{"compound": "gaseous Mo(CO)5(py)", "system": "name: pentacarbonyl(pyridine)molybdenum", "method": "ωB97M-V//ωB97X-D3(BJ)", "C 2p character of the added electron's orbital in the geometry-optimised anion [%]": 69, "N 2p character of the added electron's orbital in the geometry-optimised anion [%]": 26, "root-mean-square orbital radius r_rms of the excess electron (relaxed anion) [Å]": 2.2}